Q: What does HSE06-D3(BJ)//r2SCAN+rVV10 with a CCSD(T) cluster correction give for the etch step (*N)2(*NH)Si(CH3) + H2O(g) → (*N)2Si(CH3)(OH)···*NH2 (H2O adding across the Si-N back bond (to *NH)) on β-Si3N4(0001) surface with 6.0 NH2 groups and 6.0 NH groups per nm² (simulation box with 1.50 nm² in-plane area) (remark: not checked against measurements)?
A: The adsorption energy ΔE_ads of the unreacted species (more negative = more strongly bound) is -0.48 eV and the product energy relative to the separated reactants is 1.18 eV.

Q: What does HSE06-D3(BJ)//r2SCAN+rVV10 with a ωB97M-V cluster correction give for the reaction Ge2H6(g) → GeH3* + GeH3* (dissociative adsorption) at the two atoms of one dimer (bare Si and bare Si) on otherwise Br-covered Si(001)-2×1 (2.36 nm² cell) (remark: not checked against measurements)?
A: The E_ads of the unreacted molecule (negative = bound) is -0.84 eV and the reaction energy from separated reactants to product is -2.67 eV.

Task: estimate the ωB97M-V//r2SCAN+rVV10 result for the etch step (*O)2Si(OH)2 + HBr(g) → (*O)2SiBr(OH) + H2O(g) (HBr replacing OH) on α-quartz SiO2(0001) with 9.7 Q2 silanols (OH groups) per nm² (periodic surface cell, 1.44 nm² in area) (remark: not checked against measurements).
Answer: adsorption energy E_ads prior to reaction, with negative values for exothermic adsorption -0.26 eV, reaction energy ΔE = E(separated products) − E(separated reactants) 0.56 eV, ΔE from separated reactants to adsorbed products, prior to desorption 0.31 eV and ΔE_des of the gaseous product 0.24 eV

Task: estimate the RPBE//r2SCAN+rVV10 result for the etch step HF(g) → F (on 1 Hf) + H (on 1 O) (HF splitting its H-F bond, starting over Hf and O) on hydroxylated monoclinic HfO2(-111) bearing 2.3 μ1-OH, 2.3 bridging OH and 2.3 H2O per nm² (periodic surface cell, 1.31 nm² in area) (remark: not checked against measurements).
Answer: adsorption energy E_ads prior to reaction, with negative values for exothermic adsorption -0.32 eV, reaction energy relative to the separated reactants -0.94 eV and relative energy of the most energetically favourable product found for the same dissociation (separated reactants taken as zero, bonding possibly unlike that in the equation) -0.89 eV

Q: What does HSE06-D3(BJ)//r2SCAN+rVV10 give for the reaction SiH3CH3(g) → SiH2CH3* + H* (dissociative adsorption) at the two atoms of one dimer (bare Ge and bare Ge) on clean Si(001)-2×1, with its top three layers of Ge (2.36 nm² cell) (remark: not checked against measurements)?
A: The E_ads of the unreacted molecule (negative = bound) is -0.58 eV and the reaction energy from separated reactants to product is -1.70 eV.

Q: What does HSE06-D3(BJ)//r2SCAN+rVV10 give for the etch step SF4(g) → F (on 1 Ga) + SF3 (on 1 O) (SF4 breaking its S-F bond) on bare amorphous InGaZnO4 (1.16 nm² cell) (remark: not checked against measurements; one patch of a glass that a learned potential made)?
A: The adsorption energy ΔE_ads of the unreacted species (more negative = more strongly bound) is -0.56 eV and the product energy relative to the separated reactants is -1.59 eV.

Task: estimate the r2SCAN+rVV10 result for the reaction SiH2Cl2(g) → SiHCl2* + H* (dissociative adsorption) at the two atoms of one dimer (bare Si and bare Si) on clean Si(001)-2×1, with one C atom in the nearest like top site that isn't bonded to the site (2.36 nm² cell) (remark: not checked against measurements).
Answer: E_ads of the unreacted molecule (negative = bound) -0.46 eV and reaction energy from separated reactants to product -2.49 eV

Q: What does r2SCAN+rVV10 give for the ligand transfer F* + AlCl3 → Cl* + AlFCl2, which hands Cl to a top Al atom (originally bonded to 3 O and 3 F) on fluorinated α-Al2O3(0001) with 15.3×10¹⁴ F/cm² (periodic surface cell, 1.37 nm² in area) (remark: not checked against measurements)?
A: The adsorption energy E_ads prior to reaction, with negative values for exothermic adsorption is -0.41 eV and the reaction energy with the surface in its lowest-energy configuration found, separated reactants to separated products is 0.92 eV.

Q: What does rev-vdW-DF2//r2SCAN+rVV10 give for the etch step HCl(g) → Cl (on 1 Ga) + H (on 1 OH) (HCl splitting its H-Cl bond, starting over Ga and O) on hydroxylated β-Ga2O3(010), with 5.8 terminal OH and 5.8 bridging OH per nm² (simulation box with 1.37 nm² in-plane area) (remark: not checked against measurements)?
A: The adsorption energy ΔE_ads of the unreacted species (more negative = more strongly bound) is -0.28 eV, the product energy relative to the separated reactants is -1.01 eV and the energy of the same dissociation (from the separated reactants to its lowest product found, which may be bonded otherwise than in the equation) is -1.17 eV.

Q: What does HSE06-D3(BJ)//r2SCAN+rVV10 give for the reaction H2(g) → H* + H* (dissociative adsorption) at the two atoms of one dimer (bare As and bare As) on clean (001) surface of GaAs in the β2(2×4) structure (top dimer, 2.55 nm² surface cell) (remark: not checked against measurements)?
A: The E_ads of the unreacted molecule (negative = bound) is -0.12 eV and the reaction energy from separated reactants to product is 0.99 eV.

Q: What does ωB97M-V//r2SCAN+rVV10 give for the reaction O-H* + SiCl4 → O-SiCl3* + HCl (first ligand exchange) on hydroxylated monoclinic ZrO2(-111), with 4.5 bridging OH per nm² (1.33 nm² cell) (remark: not checked against measurements)?
A: The E_ads of the unreacted molecule (negative = bound) is -2.02 eV, the net reaction energy including product desorption, from separated reactants to separated products is -1.24 eV and the E_rxn at the most stable site found (separated products vs. separated reactants) is -1.31 eV.

Task: estimate the rev-vdW-DF2//r2SCAN+rVV10 result for the ligand transfer O* + COCl2 → O-COCl* + Cl*, which hands Cl to a top Mo atom (originally bonded to 6 O) on adsorbate-free α-MoO3(010) (periodic surface cell, 1.29 nm² in area) (remark: not checked against measurements; the slab may be too thin).
Answer: adsorption energy E_ads prior to reaction, with negative values for exothermic adsorption -0.25 eV and reaction energy relative to the separated reactants 0.49 eV

Task: estimate the r2SCAN+rVV10 result for the etch step SOCl2(g) → Cl (on 1 Ti) + SOCl (on 1 O and 1 Ti) (SOCl2 breaking its S-Cl bond) on bare rutile-phase TiO2(110) slab (periodic surface cell, 1.15 nm² in area) (remark: not checked against measurements; sensitive to the slab's thickness).
Answer: adsorption energy E_ads prior to reaction, with negative values for exothermic adsorption -1.04 eV and reaction energy relative to the separated reactants -2.12 eV

Q: What does RPBE//r2SCAN+rVV10 give for the reaction SiH4(g) + H* → SiH3* + H2(g) (exchange with a surface group; the molecule's H atom bonds to the surface group's H atom, and the rest of the molecule stays on the surface) at a surface N atom on GaN (000-1) face covered with adsorbed hydrogen (three-quarters of the surface atoms H-terminated, A = 1.05 nm² per cell) (remark: not checked against measurements)?
A: The E_ads of the unreacted molecule (negative = bound) is 0.23 eV, the net reaction energy including product desorption, from separated reactants to separated products is 0.21 eV, the energy of the adsorbed products relative to the separated reactants, before desorption is 0.22 eV and the energy of desorption of the gaseous product is -0.01 eV.

Task: estimate the r2SCAN+rVV10 result for the etch step *Ir + *OH + HBr(g) → *Ir-Br + H2O(g) (HBr turning OH into H2O; once the site has reacted with 1 HBr) on Ir(111), with a quarter layer of O in fcc hollows (2×2) (1.02 nm² cell) (remark: not checked against measurements; the reference surface relaxed to a lower form).
Answer: adsorption energy E_ads prior to reaction, with negative values for exothermic adsorption -0.87 eV, reaction energy ΔE = E(separated products) − E(separated reactants) -1.58 eV, ΔE from separated reactants to adsorbed products, prior to desorption -2.27 eV and ΔE_des of the gaseous product 0.68 eV

Q: What does RPBE//r2SCAN+rVV10 give for the reaction Si3H8(g) + H* → Si2H5* + SiH4(g) (exchange with a surface group; the molecule's Si atom gives one of its own H atoms to the leaving group, and takes the surface's) at a surface Ge atom on H-terminated Ge(111) (slab model with a 1.25 nm² lateral cell) (remark: not checked against measurements)?
A: The E_ads of the unreacted molecule (negative = bound) is 0.28 eV, the net reaction energy including product desorption, from separated reactants to separated products is -0.12 eV, the energy of the adsorbed products relative to the separated reactants, before desorption is 0.01 eV and the energy of desorption of the gaseous product is -0.13 eV.

Q: What does rev-vdW-DF2//r2SCAN+rVV10 give for the ligand transfer F* + AlCl(CH3)2 → Cl* + AlF(CH3)2, which hands Cl to a top Ga atom (originally bonded to 6 F) on sixfold-coordinated site on GaF3(01-12) (periodic surface cell, 2.01 nm² in area) (remark: not checked against measurements)?
A: The adsorption energy E_ads prior to reaction, with negative values for exothermic adsorption is -2.20 eV, the reaction energy ΔE = E(separated products) − E(separated reactants) is -0.48 eV, the ΔE from separated reactants to adsorbed products, prior to desorption is -2.70 eV and the ΔE_des of the gaseous product is 2.22 eV.

Q: What does r2SCAN+rVV10 give for the reaction Hf(NMe2)4 → Hf(NMe2)3* + NMe2* (dissociative adsorption) on pristine InP(110) surface (slab model with a 1.47 nm² lateral cell) (remark: not checked against measurements)?
A: The E_ads of the unreacted molecule (negative = bound) is -2.12 eV, the reaction energy from separated reactants to product is -1.10 eV and the E_rxn at the most stable site found (product vs. separated reactants) is -1.53 eV.